First-principles data

CuHfAs2 (R-3m) / r2SCAN meta-GGA / volume 18.7 Å^3/atom
FeIr3 (P4/mmm), +3.6% (110) biaxial strain / HSE06 hybrid DFT / volume 14.5 Å^3/atom
CsPdBr3 (C2/m) / DFT-LDA / volume 32.5 Å^3/atom
WAl3 (P4/mmm) / BEEF-vdW / volume 15.8 Å^3/atom
SrPtZn2 (R-3m) / DFT (PBEsol) / volume 21.4 Å^3/atom
Sc4SbTe4 (C2/m) / DFT-LDA / volume 25.7 Å^3/atom
CoPdNi4 (Cmmm), +1.5% biaxial strain in the (001) plane / EAM (force field) / volume 11.8 Å^3/atom
Rh2FeGa (P4/mmm) / DFT (PBEsol) / volume 13.2 Å^3/atom